crystal  system  theory  remark  result
amorphous HfO2 with 6.7 OH per nm²  reaction [C4H9S]* + Hf(NEtMe)4 → NEtMe* + [C4H9S]Hf(NEtMe)3 (Hf(NEtMe)4 = tetrakis(ethylmethylamido)hafnium) at a full inhibitor layer of butanethiol (bound by BuSH + OH* → C4H9S* + H2O; 3.3 per nm²), less one molecule per cell,, 1.19 nm² cell  rev-vdW-DF2//r²SCAN+rVV10  not checked against measurements; one patch of a glass that a learned potential made  energy of the adsorbed products relative to the separated reactants 0.50 eV
Si(111) with one H bonded to every outermost Si atom  etch step (*Si)GeHF2 → *SiH + GeF2(g) (GeF2 leaving), 1.15 nm² cell  ωB97M-V//r²SCAN+rVV10 with a CCSD(T) cluster correction  r2SCAN+rVV10 missed its lab check on desorption  reaction energy including product desorption 0.66 eV; desorption energy of the volatile product 0.25 eV
clean Ru(0001) surface  reaction PhCOOH → C7H5O2* + H* (by C-H scission; PhCOOH = benzoic acid), 1.01 nm² cell  rev-vdW-DF2//r²SCAN+rVV10  not checked against measurements  energy of the adsorbed products relative to the separated reactants -2.56 eV
the reaction Mo((CH3)3CN)(NH2)* → Mo((CH3)3CN)* + NH2* on Mo/N-terminated β-Mo2N(001)  -  RPBE//rev-vdW-DF2  this method puts whole depositions too far uphill; the program warned about an electronic state  ΔE_r (each adsorbed species calculated separately) 1.15 eV
breakup of adsorbed Al(N(CH3)2)Cl into surface-bound AlCl and N(CH3)2 fragments on the Al/Ir-terminated (110) face of IrAl  -  optB88-vdW//rev-vdW-DF2  this method puts whole depositions too far uphill  ΔE_r (each adsorbed species calculated separately) 0.61 eV
surface reaction SiH2F_ads → SiH2_ads + F_ads on single-crystal Ir(211)  -  rev-vdW-DF2  not checked against measurements; a pose with a barely broken bond is lower  ΔE_r (each adsorbed species calculated separately) 0.26 eV
clean Co(0001) surface  reaction Ru(tmm)(CO)3 → Ru(tmm)(CO)2* + CO* (Ru(tmm)(CO)3 = tricarbonyl(trimethylenemethane)ruthenium) at a full inhibitor layer of acetylacetone (enol) (bound by Hacac → C5H7O2* + ½ H2; 2.7 per nm²), less one molecule per cell,, 1.47 nm² cell  optB88-vdW//r²SCAN+rVV10  not checked against measurements  energy of the adsorbed products relative to the separated reactants -1.73 eV
the reaction HN(CH3)2* → N(CH3)2* + H* on Al/Ni-terminated NiAl(110)  -  r²SCAN+rVV10//rev-vdW-DF2  not checked against measurements  ΔE_r (each adsorbed species calculated separately) 0.36 eV
a-MoO3 with 4.1 OH/nm² (Mo native oxide model)  reaction [C2H3O2]* + Hf(NMe2)4 → NMe2* + [C2H3O2]Hf(NMe2)3* (Hf(NMe2)4 = tetrakis(dimethylamido)hafnium) at a full inhibitor layer of acetic acid (bound by AcOH + OH* → C2H3O2* + H2O; 4.1 per nm²), 1.46 nm² cell  HSE06-D3(BJ)//r²SCAN+rVV10  not checked against measurements; a structure isn't fully relaxed; one patch of a glass that a learned potential made; the reference layer relaxed to a lower form  energy of the adsorbed products relative to the separated reactants -0.84 eV
SiClI2* -> SiI2* + Cl* on IrSi(011) with Si termination, in the b < a < c setting  -  optB88-vdW//rev-vdW-DF2  not checked against measurements  ΔE_r (each adsorbed species calculated separately) -0.65 eV
the reaction CH2NH* → CHNH* + H* on Co/Si-terminated CoSi2(110)  -  RPBE//rev-vdW-DF2  not checked against measurements  ΔE_r (each adsorbed species calculated separately) 0.26 eV
NH3* + I* → NH2* + HI* on Al-terminated θ-CuAl2(001)  -  RPBE//rev-vdW-DF2  not checked against measurements  ΔE_r (each adsorbed species calculated separately) 1.08 eV
elementary step AlH2(N(CH3)2)* → AlH2* + N(CH3)2* over the Al/Sc-terminated Al3Sc(111) slab  -  rev-vdW-DF2  this method puts whole depositions too far uphill  ΔE_r (each adsorbed species calculated separately) 0.28 eV
4H-SiC(0001), with one OH on each top Si atom  reaction O-H* + Hf(NMe2)4 → O-Hf(NMe2)3* + HNMe2 (with further changes of bonds; Hf(NMe2)4 = tetrakis(dimethylamido)hafnium), 0.98 nm² cell  r²SCAN+rVV10  not checked against measurements; includes a surface proton's move; on the hexagonally stacked one of this polytype's two terraces; other bonds change too  energy of the adsorbed products relative to the separated reactants -1.41 eV; ΔE_r for non-interacting reactants going to non-interacting products -1.22 eV; E_des of the gaseous product 0.19 eV
surface reaction CHC(ads) + O(ads) → C2(ads) + OH(ads) on Pt(111)  -  RPBE//rev-vdW-DF2  not checked against measurements  ΔE_r (each adsorbed species calculated separately) 0.82 eV
bare bixbyite-type In2O3(111)  ligand transfer O* + SiF4 → O-SiF3* + F*, which hands F to a top In atom (originally bonded to 5 O), 1.78 nm² cell  r²SCAN+rVV10  not checked against measurements; the ligand ends on another atom  reaction energy from the separated reactants to the product -1.60 eV
methylated amorphous SiO2 with 2.8 × 10¹⁴ Si-CH3/cm² and 1.4 × 10¹⁴ OH/cm² (SiOCH model)  reaction Si(OH)(OtBu)3 → C12H27O4Si* + H* (by O-H scission, opening one of the surface's Si-O bonds; Si(OH)(OtBu)3 = tris(tert-butoxy)(hydroxy)silane), 1.45 nm² cell  rev-vdW-DF2//r²SCAN+rVV10  not checked against measurements; one patch of a glass that a learned potential made; the slab may have a lower form  reaction energy before product desorption, relative to the separated reactants, with the surface annealed -1.62 eV
the reaction AlI3* → AlI2* + I* on Al/Rh-terminated RhAl(110)  -  r²SCAN+rVV10//rev-vdW-DF2  this method puts whole depositions too far uphill; a pose with a barely broken bond is lower  ΔE_r (each adsorbed species calculated separately) -0.33 eV
a-WO3 with 4.1 OH/nm² (W native oxide model)  reaction OH* + AcOH → OAc* + H2O (AcOH = acetic acid), 1.46 nm² cell  rev-vdW-DF2//r²SCAN+rVV10  not checked against measurements; one patch of a glass that a learned potential made  ΔE_r for non-interacting reactants going to non-interacting products -0.17 eV
Rh(111) clean surface  reaction GaMe3 → GaMe2* + Me* (dissociative adsorption), 0.99 nm² cell  r²SCAN+rVV10  not checked against measurements; other bonds change too; r2SCAN+rVV10's magnetism here may be an artefact  reaction energy relative to the separated reactants -2.79 eV
the reaction CH3CC* → CH2CC* + H* on Si-terminated TaSi2(10-12)  -  rev-vdW-DF2  not checked against measurements  ΔE_r (each adsorbed species calculated separately) 0.46 eV
clean Mo(110) surface  reaction [CH3O3S]* + MoO2Cl2 → Cl* + [CH3O3S]MoO2Cl* at a full inhibitor layer of methanesulfonic acid (bound by MeSO3H → CH3SO3* + ½ H2; 5.9 per nm²), 1.54 nm² cell  optB88-vdW//r²SCAN+rVV10  not checked against measurements; a product has no bond to the surface, and might desorb  energy of the adsorbed products relative to the separated reactants -0.43 eV
a-Al2O3 with an OH site density of 7.2 sites/nm²  reaction O-H* + CoCp2 → O-Co(C5H5)* + CpH (CoCp2 = bis(cyclopentadienyl)cobalt), 1.11 nm² cell  optB88-vdW//r²SCAN+rVV10  not checked against measurements; its electronic state is in doubt; one patch of a glass that a learned potential made; the slab has a lower form  ΔE_r for non-interacting reactants going to non-interacting products 1.11 eV; E_des of the gaseous product 1.32 eV
reaction SiH3SiH2SiH2* → SiH3SiH2* + SiH2* on Si/Ti-terminated C54-TiSi2(131) (axes a < b < c)  -  rev-vdW-DF2  not checked against measurements; a bond is so stretched that an adsorbate may be little more than its pieces; an adsorbate has partly split  ΔE_r (each adsorbed species calculated separately) -0.83 eV
otherwise uncovered (110) surface of AlAs  reaction C2H5* → H* + C2H4(g) (β-hydride elimination; the group's β H atom goes to a surface As atom that is bonded to its site) at two bonded surface atoms (Al-C2H5 and bare As), 1.36 nm² cell  r²SCAN+rVV10  not checked against measurements  ΔE_rxn (separated products) 1.78 eV; energy change of reaction up to the adsorbed products 0.94 eV; desorption energy of the gas-phase product 0.84 eV
a-TiO2 with an OH site density of 4.1 sites/nm²  reaction [C6H6N]* + MoCl5 → Cl* + [C6H6N]MoCl4 at a full inhibitor layer of aniline (bound by aniline + OH* → C6H6N* + H2O; 2.7 per nm²), less one molecule per cell,, 1.46 nm² cell  rev-vdW-DF2//r²SCAN+rVV10  not checked against measurements; one patch of a glass that a learned potential made; the separated products may be too high  ΔE_r for non-interacting reactants going to non-interacting products -0.84 eV
decomposition of adsorbed AlH to Al and H adatoms over aluminum-terminated Al3Ta(110)  -  optB88-vdW//rev-vdW-DF2  this method puts whole depositions too far uphill  ΔE_r (each adsorbed species calculated separately) -0.10 eV
clean W(110) surface  reaction [C5H4N]* + Hf(NEtMe)4 → NEtMe* + [C5H4N]Hf(NEtMe)3* (Hf(NEtMe)4 = tetrakis(ethylmethylamido)hafnium) at a full inhibitor layer of pyridine (bound by pyridine → C5H4N* + ½ H2; 4.7 per nm²), less one molecule per cell,, 1.48 nm² cell  optB88-vdW//r²SCAN+rVV10  not checked against measurements  energy of the adsorbed products relative to the separated reactants 1.29 eV
reaction Co(iPr-amd)* → Co(CH3CH(CH2)NC(CH3)NCH(CH3)CH3)* + H* on Co/Si-terminated CoSi(100)  iPr-amd: N,N'-diisopropylacetamidinate  optB88-vdW//rev-vdW-DF2  this method puts whole depositions too far uphill  ΔE_r (each adsorbed species calculated separately) 0.10 eV
a-SiBCN (8 at.% H, Si28B24N54C8H10 supercell)  reaction B-C + HF → B-F + H-C of one molecule with one B-C bond, lowest found in a search over such bonds  r²SCAN on r²SCAN+rVV10 geometries  the same calculation in r2SCAN+rVV10 missed its lab check on reaction energies; the glass is a bond-switching model; this glass's gap and easiest reactions may be those of defects  Δ_rE relative to the infinitely separated molecule and glass, negative if exoergic -2.24 eV
the reaction Zn(iPr-amd)(C2H5)* → Zn(C2H5)* + iPr-amd* on Cu(111)  iPr-amd: N,N'-diisopropylacetamidinate  rev-vdW-DF2  this method puts whole depositions too far uphill  ΔE_r (each adsorbed species calculated separately) -0.21 eV
reaction Ti(cyclo[CCHCHCHCH])(CH3)2(Cp)* → Ti(CH3)2(Cp)* + cyclo[CCHCHCHCH]* on Al-terminated Al3Ti(110)  -  optB88-vdW//rev-vdW-DF2  this method puts whole depositions too far uphill  ΔE_r (each adsorbed species calculated separately) 0.14 eV